First-principles data

Q: What does B3LYP give for In2Al3P4As (space group R3m)?
A: The calculated band-gap energy is 2.65 eV.

Q: What does DFT-PBEsol give for ordered Sc0.6Ga0.4N (space group No. 12)?
A: The unit cell dimension a is 9.690 Å, the b is 4.438 Å, the c is 6.796 Å, the density ρ is 5.402 g/cm³, the mean nearest-neighbor separation is 2.114 Å and the interaxial angle β in the conventional cell is 133.6 °.